DFT results

baddeleyite-type HfO2, Ti atom occupying a Hf lattice site, charge -2, spin 1, about C1 symmetry, nucleus: Hf with 7 O at 2.04 to 2.28 Å, 3.38 Å from the atom with the most spin by HSE06 → net spin on the atom (in its Voronoi cell) 0.011 electrons, net d spin on the atom (in its PAW sphere) 0.010 electrons